Computed values

At the HSE06 hybrid DFT level, V_O + 2 H near the a-SiO2/a-InGaZnO4 interface (1.6 Å into the amorphous SiO2 from interface 1) (remark: one site in one model; includes a wider rearrangement of the stack; not checked against measurements) shows an energy released on binding 2 free H atoms at constant charge 0 of 4.97 eV.